Computed values

beta-GaS (P63/mmc); r2SCAN+rVV10; formation energy -0.77 eV per atom [expt.: formation enthalpy = -209.3 kJ/mol (298 K)]
AgCdGaTe3 (Cc); r2SCAN+rVV10; bulk modulus 46 GPa